Computed values

compound & case & theory & remark & result \\
\hline
bare TiN(100) & reaction [C4H7O]* + Ru(PhEt)(Et-chd) → [C4H7O]Ru(PhEt)* + Et-chd (Ru(PhEt)(Et-chd) = (1-ethyl-1,4-cyclohexadiene)(ethylbenzene)ruthenium) at a full inhibitor layer of butanal (bound by butanal → C4H7O* + ½ H2; 5.6 per nm²), less one molecule per cell,, 1.78 nm² cell & rev-vdW-DF2//r2SCAN+rVV10 & not checked against measurements; the separated products may be too high & ΔE$_{rxn}$ (separated reactants → separated products) 2.17 eV \\
cleavage of adsorbed OH into coadsorbed H and O on an Ru(0001) surface with a preexisting O coverage of 7.9 nm⁻² & lateral cell area: 1.02 nm² & rev-vdW-DF2 & not checked against measurements & reaction energy with each species adsorbed separately 0.10 eV \\
reaction Mo(CH2CHCH2)Cp(CO)2* → Mo(CH2CHCH2)Cp(CO)* + CO* on Mo(110) & - & r2SCAN+rVV10//rev-vdW-DF2 & this method puts whole depositions too far uphill & reaction energy with each species adsorbed separately -0.06 eV \\
surface reaction cyclo[C(CH$_{2}$CH$_{3}$)(SiH$_{2}$)CHCHCHCH]* → cyclo[C(CH$_{2}$CH$_{3}$)(SiH)CHCHCHCH]* + H* over the Si-terminated (111) plane of NiSi$_{2}$ & - & optB88-vdW//rev-vdW-DF2 & not checked against measurements & reaction energy with each species adsorbed separately -0.24 eV \\
amorphous SiO$_{2}$ with 4.1 OH/nm² & reaction O-[C4H12NSi]* + RuCp2 → O-Ru(C5H5)* + [C4H12NSi]C5H5 (RuCp2 = bis(cyclopentadienyl)ruthenium) at a full inhibitor layer of bis(dimethylamino)dimethylsilane (bound by SiMe2(NMe2)2 + H* → SiC4H12N* + C2H7N; 2.1 per nm²), less one molecule per cell,, slab cell with a surface area of 1.45 nm² & rev-vdW-DF2//r2SCAN+rVV10 & not checked against measurements; one patch of a glass that a learned potential made; the reference layer relaxed to a lower form; the slab has a lower form & ΔE$_{rxn}$ (separated reactants → adsorbed products) 2.39 eV; ΔE$_{rxn}$ (separated reactants → separated products) 3.54 eV \\
CH$_{2}$C(CH)OH(ads) → CH$_{2}$C(CH)O(ads) + H(ads) on the Cu(111) surface & - & optB88-vdW//rev-vdW-DF2 & not checked against measurements & reaction energy with each species adsorbed separately 0.39 eV \\
the reaction Ir(CH2CHCHCH2)(Cp)* + H* → Ir(CH2CHCHCH2)* + CpH* on Ir(111) & - & r2SCAN+rVV10//rev-vdW-DF2 & this method puts whole depositions too far uphill & reaction energy with each species adsorbed separately -2.76 eV \\
reaction Al(N(CH3)2)3Cl* → Al(N(CH3)2)2Cl* + N(CH3)2* on Al-terminated γ-TiAl(110) & - & RPBE//rev-vdW-DF2 & this method puts whole depositions too far uphill & reaction energy with each species adsorbed separately -0.68 eV \\
clean W(110) surface & reaction EtSH → SEt* + H* (by S-H scission; EtSH = ethanethiol), slab cell with a surface area of 1.13 nm² & rev-vdW-DF2//r2SCAN+rVV10 & not checked against measurements & ΔE$_{rxn}$ (separated reactants → adsorbed products) -3.29 eV \\
β-Si3N4(0001) with 6.0 NH2 and 6.0 NH per nm² & reaction N-TaCl4* + NH3 → N-TaCl3(NH2)* + HCl (co-reactant's ligand exchange; following N-H* + TaCl5 → N-TaCl4* + HCl; the grafted Ta is bonded to one N of the surface; one surface proton has also moved), 1.50 nm² cell & RPBE//r2SCAN+rVV10 & not checked against measurements; other bonds change too & ΔE$_{rxn}$ from the separated reactants to the separated products 0.89 eV; product-complex energy relative to the separated reactants (products adsorbed, not yet desorbed) 0.59 eV; desorption energy of the gaseous product 0.29 eV \\
Co(CO)(NO)* → Co(NO)* + CO* on Co/Si-terminated CoSi(100) with 15.4 Si/nm² preadsorbed & lateral cell area: 1.17 nm² & rev-vdW-DF2 & this method puts whole depositions too far uphill; the surface itself rearranges; the layer rearranges into a higher form than its reference, and a lower one may exist & reaction energy with each species adsorbed separately 0.07 eV \\
clean Co(0001) surface & reaction Ru(tmm)(CO)3 → Ru(tmm)(CO)2* + CO* (Ru(tmm)(CO)3 = tricarbonyl(trimethylenemethane)ruthenium) at a full inhibitor layer of aniline (bound by aniline → C6H6N* + ½ H2; 2.0 per nm²), slab cell with a surface area of 1.47 nm² & r2SCAN+rVV10 & not checked against measurements; the inhibitors move aside, over an unknown barrier & ΔE$_{rxn}$ (separated reactants → adsorbed products) -1.84 eV \\
the reaction H2* + Cl* → HCl* + H* on Si-terminated CoSi2(111) & - & rev-vdW-DF2 & not checked against measurements & reaction energy with each species adsorbed separately 0.42 eV \\
elementary step CH$_{3}$CH* + O* → CH$_{3}$C* + OH* on Rh(211) & - & optB88-vdW//rev-vdW-DF2 & not checked against measurements & reaction energy with each species adsorbed separately -0.62 eV \\
Si(100)-2×1 fully covered by H–Si–Si–OH dimers with the same orientation along the row & reaction O-H* + Ru(EtCp)2 → O-Ru(EtCp)* + EtCpH (Ru(EtCp)2 = bis(ethylcyclopentadienyl)ruthenium) at a full inhibitor layer of (dimethylamino)trimethylsilane (bound by SiMe3(NMe2) + H* → SiC3H9* + C2H7N; 3.4 per nm²), less one molecule per cell,, slab cell with a surface area of 1.18 nm² & rev-vdW-DF2//r2SCAN+rVV10 & not checked against measurements & ΔE$_{rxn}$ (separated reactants → adsorbed products) 1.45 eV \\
amorphous Al2O3 with 7.2 OH per nm² & reaction O-H* + MoCl5 → O-MoCl4* + HCl at a full inhibitor layer of bis(dimethylamino)dimethylsilane (bound by SiMe2(NMe2)2 + H* → SiC4H12N* + C2H7N; 1.8 per nm²), 1.11 nm² cell & HSE06-D3(BJ)//r2SCAN+rVV10 & not checked against measurements; one patch of a glass that a learned potential made; the slab has a lower form & ΔE$_{rxn}$ (separated reactants → adsorbed products) -1.28 eV; ΔE$_{rxn}$ (separated reactants → separated products) -1.41 eV \\